Simulation summary

crystal	case	method	remark	result
SnF4(001)	ligand transfer F* + TiCl4 → Cl* + TiFCl3, which hands Cl to a top Sn atom (originally bonded to 6 F; already with 2 Cl in place of as many F), lateral cell area of 1.65 nm²	HSE06-D3(BJ)//r2SCAN+rVV10	not checked against measurements; a state may be metastable	energy of reaction from isolated reactants to desorbed products, with the surface in its most stable structure found -0.06 eV
Si(111) with a single hydrogen atom chemisorbed on each first-layer silicon atom	etch step (*Si)3Si• + ClF3(g) → (*Si)3SiF + ClF2(g) (the dangling bond taking F from ClF3), periodic slab with a lateral area of 1.15 nm²	RPBE//r2SCAN+rVV10	not checked against measurements; a structure isn't fully relaxed; other bonds change too	energy of the separated products relative to the separated reactants -3.58 eV
pristine GaAs(110)	etch step (*As)2(*AsH)GaCl → the surface without it + GaCl(g) (GaCl leaving; once the site has reacted with 1 HCl), periodic slab with a lateral area of 1.35 nm²	RPBE//r2SCAN+rVV10	not checked against measurements	rxn energy (to sep. products) 1.47 eV; E_des of the gaseous product 0.45 eV
surface reaction SiH3CH2CHCH2_ads → SiH2CH2CHCH2_ads + H_ads on CoSi2(110), Co/Si termination	-	rev-vdW-DF2	not checked against measurements	reaction energy at infinite separation of the adsorbed species -0.93 eV
the reaction CF* → C* + F* on Ru(0001) precovered with 3.9 O per nm²	1.02 nm² cell	r2SCAN+rVV10//rev-vdW-DF2	not checked against measurements	reaction energy at infinite separation of the adsorbed species -0.25 eV
the reaction Al(CH3)2* + ZrI4* → Al(CH3)2I* + ZrI3* on Al-terminated D023-ZrAl3(110)	-	r2SCAN+rVV10//rev-vdW-DF2	this method puts whole depositions too far uphill	reaction energy at infinite separation of the adsorbed species 0.34 eV
H2(ads) → 2 H(ads) on Al/Rh-terminated RhAl(110), N(CH3)2 precoverage 3.0 nm⁻²	simulation cell of 1.01 nm² in the surface plane	r2SCAN+rVV10//rev-vdW-DF2	not checked against measurements; it may split as it lands	reaction energy at infinite separation of the adsorbed species -0.72 eV
amorphous Si2N2O	reaction Si-N + HCl → Si-Cl + H-N of one molecule with one Si-N bond, at one 1.87 Å bond picked for a low product, with the attacked Si bonded to 1 O and 3 N, and the leaving N to 3 Si at angles of 89° and 153° to the bond	r2SCAN on r2SCAN+rVV10 geometries	the same calculation in r2SCAN+rVV10 missed its lab check on reaction energies; a learned potential made the glass	ΔE_rxn (vs. free molecule + empty glass, negative = favourable) -0.96 eV
reaction WH2Cp2* + O* → WH2(Cp)* + cyclo[CH(O)CHCHCHCH]* on W(110)	-	rev-vdW-DF2	this method puts whole depositions too far uphill; an adsorbate's ring lies on the surface, and has nearly left its metal	reaction energy at infinite separation of the adsorbed species 1.22 eV
glassy CaMgSi2O6	reaction Ca-O + H2 → Ca-H + H-O of one molecule with one Ca-O bond, typical-bond average, N = 3	rev-vdW-DF2 on r2SCAN+rVV10 geometries	the same calculation in r2SCAN+rVV10 missed its lab check on reaction energies; a learned potential made the glass; the search is unsure in glasses with a metal; many such bonds gave no path; at some sites the attacked bond doesn't fully break; at some sites it includes a lasting rearrangement of the glass	ΔE_rxn (vs. free molecule + empty glass, negative = favourable) 2.20 eV
amorphous Si3N4 with 4.3 NH2 and 4.3 NH per nm²	etch step (*N)2(*NH)Si(NH2) + HF(g) → (*N)(*NH)SiF(NH2) + *NH (HF breaking the Si-N back bond (to *N)), at the Si that starts bonded to N at 1.71, N at 1.71, N at 1.81 and N at 1.85 Å, whose 1.85 Å bond breaks, 1.16 nm² cell	HSE06-D3(BJ)//r2SCAN+rVV10	not checked against measurements; its edge-sharing tetrahedra may be unusually reactive; one patch of a glass that a learned potential made; one site of one small amorphous model; the surface is metastable, as it has a lower form	relative energy of the product (separated reactants = 0) -2.14 eV
CH3CH2I* → CH2CH2I* + H* on Ir(111) with 2.5 Me-amd per nm²	1.61 nm² cell, Me-amd: N,N'-dimethylacetamidinate	rev-vdW-DF2	not checked against measurements	reaction energy at infinite separation of the adsorbed species -0.14 eV
otherwise H-terminated diamond(111)	reaction BH2* → BH* + H* (decomposition of an adsorbed fragment; the group's H moves to a surface C atom that is two bonds from its site) at two neighbouring top atoms (C-BH2 and bare C), periodic cell with a 0.88 nm² cross section	RPBE//r2SCAN+rVV10	not checked against measurements	ΔE_rxn 0.18 eV
reaction SiCl3N(C(CH3)(NCH(CH3)2))(CH(CH3)2)* → SiCl2N(C(CH3)(NCH(CH3)2))(CH(CH3)2)* + Cl* on Ni/Si-terminated NiSi(010) (axes b < a < c)	-	optB88-vdW//rev-vdW-DF2	not checked against measurements; a lower, chelated state may have been missed	reaction energy at infinite separation of the adsorbed species -1.33 eV
reaction Si3H8* → SiH3SiH2* + SiH3* on Si-terminated NbSi2(10-12) precovered with 7.8 CH3 per nm²	simulation cell of 1.53 nm² in the surface plane	r2SCAN+rVV10//rev-vdW-DF2	not checked against measurements; the surface itself rearranges; it may split as it lands; the layer rearranges into a higher form than its reference, and a lower one may exist; may include a further rebuilding of the surface	reaction energy at infinite separation of the adsorbed species -0.53 eV
amorphous Si30B8O72 (borosilicate glass, 4 B : 15 Si)	reaction Si-O + H2 → Si-H + H-O of one molecule with one Si-O bond, at one 1.63 Å bond picked for a low transition state and for a low product, with the attacked Si bonded to 4 O, and the leaving O to 1 B and 1 Si at an angle of 137° to the bond	r2SCAN+rVV10	this method missed its lab check on reaction energies; the glass is a bond-switching model	ΔE_rxn (vs. free molecule + empty glass, negative = favourable) 0.51 eV
loss of one F atom from adsorbed AlF3 to the surface, forming AlF2* and F*, on Al-terminated NiAl(100)	-	r2SCAN+rVV10//rev-vdW-DF2	this method puts whole depositions too far uphill	reaction energy at infinite separation of the adsorbed species 0.23 eV
reaction H2* → 2 H* on Si-terminated IrSi(011) (axes b < a < c) precovered with 12.7 H per nm²	simulation cell of 1.57 nm² in the surface plane	rev-vdW-DF2	not checked against measurements	reaction energy at infinite separation of the adsorbed species -0.46 eV
CuCl(110)	ligand transfer Cl* + Al(CH3)3 → CH3* + AlCl(CH3)2, which hands CH3 to a top Cu atom (originally bonded to 3 Cl), lateral cell area of 1.60 nm²	r2SCAN+rVV10	not checked against measurements; the product has a lower form; the whole slab distorted, so it may not be the real surface	energy of the separated products relative to the most strongly bound state found 1.60 eV
the reaction Si2H6* → 2 SiH3* on Ni-terminated δ-Ni2Si(100) (axes b < a < c) precovered with 2.9 PF3 per nm²	1.05 nm² cell	RPBE//rev-vdW-DF2	not checked against measurements; the layer rearranges into a higher form than its reference, and a lower one may exist; it may split as it lands	reaction energy at infinite separation of the adsorbed species -0.46 eV
CH3CH2CH2C(ads) → CH3CH2CHC(ads) + H(ads) on the Rh(100) surface	-	optB88-vdW//rev-vdW-DF2	not checked against measurements	reaction energy at infinite separation of the adsorbed species 0.05 eV
ZnF2(110)	ligand transfer F* + AlCl(CH3)2 → Cl* + AlF(CH3)2, which hands Cl to a top Zn atom (originally bonded to 5 F; already with 1 Cl in place of as many F), lateral cell area of 1.65 nm²	RPBE//r2SCAN+rVV10	not checked against measurements; other bonds change too	energy of reaction from the isolated reactants to the adsorbed products, without desorption 0.10 eV
the reaction Sc(MeCp)2* → Sc(MeCp)* + (MeCp)* on Sc/Si-terminated ScSi(010) (axes c < a < b)	-	rev-vdW-DF2	this method puts whole depositions too far uphill	reaction energy at infinite separation of the adsorbed species 0.76 eV
glassy WO3	reaction W-O + H2S → W-SH + H-O of one molecule with one W-O bond, at one 1.7 Å bond picked for a low transition state, with the attacked W bonded to 4 O, and the leaving O to 1 W	PBE0-D3(BJ) on r2SCAN+rVV10 geometries	the same calculation in r2SCAN+rVV10 missed its lab check on reaction energies; a learned potential made the glass; other bonds change too; its cells are open ones, with large voids; the search is unsure in glasses with a metal; the attacked bond doesn't fully break	ΔE_rxn (vs. free molecule + empty glass, negative = favourable) -1.14 eV
Ge(100)-(2×1), with one H on each dimer atom	etch step (*Ge)2GeI2 → the surface without it + GeI2(g) (GeI2 leaving; once the site has reacted with 1 HI), 1.28 nm² cell	rev-vdW-DF2//r2SCAN+rVV10	not checked against measurements	reaction energy with the products still on the surface, before desorption 1.08 eV
F-covered Si0.5Ge0.5(100) surface (2×1, 1 F on each dimer atom)	etch step H(g) → H (on the site's neighbour Ge), with the surface's Ge-Ge parted (the first reaction of H• near the Si-Ge back bond of (*Ge)(*GeF)(*Si)SiF), near the site: one Ge that starts bonded to Si at 2.39, Ge at 2.44, Ge at 2.44 and Ge at 2.45 Å, 1.22 nm² cell	r2SCAN+rVV10	not checked against measurements; one random arrangement of the alloy	relative energy of the product (separated reactants = 0) -1.09 eV
amorphous Al3O3N	reaction Al-O + NH3 → Al-NH2 + H-O of one molecule with one Al-O bond, at one 1.78 Å bond picked for a low transition state and for a low product, with the attacked Al bonded to 4 O and 1 N, and the leaving O to 3 Al at angles of 131° and 134° to the bond	rev-vdW-DF2 on r2SCAN+rVV10 geometries	the same calculation in r2SCAN+rVV10 missed its lab check on reaction energies; a learned potential made the glass; other bonds change too; the search is unsure in glasses with a metal; the attacked bond doesn't fully break	ΔE_rxn (vs. free molecule + empty glass, negative = favourable) 0.40 eV
reaction cyclo[C(CF3)CHC(CF3)OSiO]* → SiOC(CF3)(CHC(CF3)(O))* on Cu(111)	-	RPBE//rev-vdW-DF2	not checked against measurements	reaction energy at infinite separation of the adsorbed species 1.82 eV
bare GaN(10-10)	reaction ZnEt2 → ZnEt* + Et* (dissociative adsorption), periodic cell with a 0.99 nm² cross section	rev-vdW-DF2//r2SCAN+rVV10	not checked against measurements	final-state energy referenced to the separated reactants -2.47 eV; reaction energy from the separated reactants to the product, at the best site found -2.52 eV
amorphous SiO2 with 4.1 × 10¹⁴ OH groups/cm²	reaction O-H* + O-In(OH)2* → (O)2In(OH)* + H2O (condensation; following O-H* + InMe3 → O-InMe2* + CH4 and then O-InMe2* + H2O → O-InMe(OH)* + CH4 and then O-InMe(OH)* + H2O → O-In(OH)2* + CH4; the grafted In is bonded to one O and one OH of the surface), periodic cell with a 1.45 nm² cross section	r2SCAN+rVV10	not checked against measurements; one patch of a glass that a learned potential made	E(separated products) − E(initial state) 1.00 eV; energy of reaction to the separated products at the best site found 0.89 eV; ΔE_r to the adsorbed state, before desorption 0.05 eV; ΔE_des (gaseous product) 0.95 eV
organosilicate glass (SiCOH) with one methyl group to each Si (modelled as Si22C22O33H66)	reaction Si-CH3 + HBr → Si-Br + CH4 of one molecule with one Si-CH3 bond, at one 1.84 Å bond picked as typical, with the attacked Si bonded to O at 1.62, O at 1.63, O at 1.63 and C at 1.84 Å, and the leaving C to 3 H and 1 Si at angles of 111°, 111° and 111° to the bond	r2SCAN+rVV10	this method missed its lab check on reaction energies; the glass is a bond-switching model	net reaction energy (zero at infinitely separated molecule and glass, byproduct evolved as free gas, exothermic negative) -1.02 eV
glassy GeS2	reaction Ge-S + HCl → Ge-Cl + H-S of one molecule with one Ge-S bond, one bond chosen for product stability, 2.14 Å long, coordination 3 S at the attacked Ge and 2 Ge at the leaving S, angle at that S 104°	r2SCAN+rVV10	this method missed its lab check on reaction energies; a learned potential made the glass; the molecule splits at another bond first; the attacked bond doesn't fully break	ΔE_rxn (vs. free molecule + empty glass, negative = favourable) -0.88 eV